Calculated properties

[transition-state theory on rev-vdW-DF2//r2SCAN+rVV10] amorphous TiO₂ with 4.1 OH per 100 Å² of surface, reaction O-H* + HfCl4 → O-HfCl3* + HCl, A = 1.46 nm², P = 10 Pa (remark: this method missed its lab check on sticking probabilities; one patch of a glass that a learned potential made; with estimated vibrations): Arrhenius activation energy of the reaction from the adsorbed state at 250 °C = 0.44 eV, log10 of the first-order rate constant for reaction of the adsorbed species, in s⁻¹, at 250 °C = 8.8, common logarithm of the rate coefficient for the reverse process (per second) at 250 °C = 11.0, log10 of the reaction probability at 250 °C = 0.0